{"formula": "wurtzite gallium nitride", "sg": "P6_3mc, No. 186", "case": "Mg–Ca defect pair (Mg_Ga–Ca_Ga), charge -1, spin 1/2, about Cs symmetry, nucleus: Ga with 4 N at 1.93 to 1.94 Å, 1.93 Å from the atom with the most spin, mean of 2 alike", "xc": "r2SCAN on HSE06 geometries", "⁶⁹Ga nuclear quadrupole coupling eQV_zz/h [MHz]": 10.7, "net unpaired spin inside the atomic Voronoi polyhedron [electrons]": -0.008}